Within r2SCAN shifted to the HSE06 gap, trigonal RuAgLiCl$_6$ (P-31c) is found to have a theoretical absorption onset relative to the band gap of 0.09 eV, a threshold energy for direct absorption of 10 per micrometer of 1.46 eV, an α$_{direct}$ at λ = 589 nm of 8.4 per μm and a photovoltaic efficiency limit of a 0.5 μm film from direct optical transitions of 30.2 %.
Within r2SCAN shifted to the HSE06 gap, orthorhombic Ru$_2$Si$_3$ is found to have a theoretical absorption onset relative to the band gap of 0.68 eV, a threshold energy for direct absorption of 10 per micrometer of 2.09 eV, an α$_{direct}$ at λ = 589 nm of 12 per μm and a photovoltaic efficiency limit of a 0.5 μm film from direct optical transitions of 16.0 %.
rhombohedral LuFrSe$_2$ (R-3m) was studied in r2SCAN+rVV10 shifted to the HSE06 gap, where its theoretical absorption onset relative to the band gap equals 0.38 eV, its threshold energy for direct absorption of 10 per micrometer equals 3.37 eV, its α$_{direct}$ at λ = 589 nm equals 0.00 per μm and its photovoltaic efficiency limit of a 0.5 μm film from direct optical transitions equals 4.7 %.
trigonal SnHgTeO$_6$ (P-31c) was studied in r2SCAN shifted to the HSE06 gap, where its theoretical absorption onset relative to the band gap equals 0.85 eV, its threshold energy for direct absorption of 10 per micrometer equals 4.00 eV, its α$_{direct}$ at λ = 589 nm equals 0.00 per μm and its photovoltaic efficiency limit of a 0.5 μm film from direct optical transitions equals 4.3 %.
Within r2SCAN+rVV10 shifted to the HSE06 gap, rhombohedral LaTlI (R-3m) is found to have a theoretical absorption onset relative to the band gap of 0.81 eV, a threshold energy for direct absorption of 10 per micrometer of 1.56 eV, an α$_{direct}$ at λ = 589 nm of 55 per μm and a photovoltaic efficiency limit of a 0.5 μm film from direct optical transitions of 8.0 %.
orthorhombic SiAs$_2$ (Pbam) was studied in r2SCAN+rVV10 shifted to the HSE06 gap, where its theoretical absorption onset relative to the band gap equals 0.31 eV, its threshold energy for direct absorption of 10 per micrometer equals 2.64 eV, its α$_{direct}$ at λ = 589 nm equals 3.5 per μm and its photovoltaic efficiency limit of a 0.5 μm film from direct optical transitions equals 22.1 %.
Within r2SCAN shifted to the HSE06 gap, EuAlH5 (P212121) is found to have a theoretical absorption onset relative to the band gap of 0.10 eV, a threshold energy for direct absorption of 10 per micrometer of 2.61 eV, an α$_{direct}$ at λ = 589 nm of 0.00 per μm and a photovoltaic efficiency limit of a 0.5 μm film from direct optical transitions of 15.1 %.
Sc6OsO12 (R-3) was studied in r2SCAN shifted to the HSE06 gap, where its theoretical absorption onset relative to the band gap equals 0.05 eV, its threshold energy for direct absorption of 10 per micrometer equals 1.61 eV, its α$_{direct}$ at λ = 589 nm equals 0.30 per μm and its photovoltaic efficiency limit of a 0.5 μm film from direct optical transitions equals 21.7 %.
monoclinic V$_2$MgSe$_4$ (C2/m) was studied in r2SCAN shifted to the HSE06 gap, where its theoretical absorption onset relative to the band gap equals 0.08 eV, its threshold energy for direct absorption of 10 per micrometer equals 1.63 eV, its α$_{direct}$ at λ = 589 nm equals 25 per μm and its photovoltaic efficiency limit of a 0.5 μm film from direct optical transitions equals 30.1 %.
Na3AuO2 (Ibam) was studied in r2SCAN shifted to the HSE06 gap, where its theoretical absorption onset relative to the band gap equals 0.60 eV, its threshold energy for direct absorption of 10 per micrometer equals 4.10 eV, its α$_{direct}$ at λ = 589 nm equals 0.00 per μm and its photovoltaic efficiency limit of a 0.5 μm film from direct optical transitions equals 5.3 %.
rhombohedral PuLa$_3$K$_4$Te$_8$ (R-3m) was studied in r2SCAN+rVV10 shifted to the HSE06 gap, where its theoretical absorption onset relative to the band gap equals 0.23 eV, its threshold energy for direct absorption of 10 per micrometer equals 3.36 eV, its α$_{direct}$ at λ = 589 nm equals 0.61 per μm and its photovoltaic efficiency limit of a 0.5 μm film from direct optical transitions equals 15.2 %.
Within r2SCAN shifted to the HSE06 gap + spin-orbit coupling, tetragonal PbIF (P4/nmm) is found to have a theoretical absorption onset relative to the band gap of 0.61 eV, a threshold energy for direct absorption of 10 per micrometer of 3.39 eV, an α$_{direct}$ at λ = 589 nm of 0.00 per μm and a photovoltaic efficiency limit of a 0.5 μm film from direct optical transitions of 6.5 %.
Within r2SCAN+U shifted to the HSE06 gap, orthorhombic PtCoAgO$_4$ (Imma) is found to have a theoretical absorption onset relative to the band gap of 0.19 eV, a threshold energy for direct absorption of 10 per micrometer of 2.79 eV, an α$_{direct}$ at λ = 589 nm of 0.00 per μm and a photovoltaic efficiency limit of a 0.5 μm film from direct optical transitions of 9.9 %.
β-Hg$_3$K$_2$Ge$_2$S$_8$ was studied in r2SCAN+rVV10 shifted to the HSE06 gap, where its theoretical absorption onset relative to the band gap equals 0.91 eV, its threshold energy for direct absorption of 10 per micrometer equals 3.63 eV, its α$_{direct}$ at λ = 589 nm equals 0.00 per μm and its photovoltaic efficiency limit of a 0.5 μm film from direct optical transitions equals 1.9 %.
KAg$_{2}$PSe$_{4}$ (I$\bar{4}$2m, No. 121) was studied in r2SCAN+rVV10 shifted to the HSE06 gap, where its theoretical absorption onset relative to the band gap equals 1.25 eV, its threshold energy for direct absorption of 10 per micrometer equals 2.86 eV, its α$_{direct}$ at λ = 589 nm equals 0.060 per μm and its photovoltaic efficiency limit of a 0.5 μm film from direct optical transitions equals 6.2 %.
monoclinic PuCa$_2$NaTe$_4$ (P2/m) was studied in r2SCAN+rVV10 shifted to the HSE06 gap, where its theoretical absorption onset relative to the band gap equals 0.22 eV, its threshold energy for direct absorption of 10 per micrometer equals 3.03 eV, its α$_{direct}$ at λ = 589 nm equals 3.6 per μm and its photovoltaic efficiency limit of a 0.5 μm film from direct optical transitions equals 25.0 %.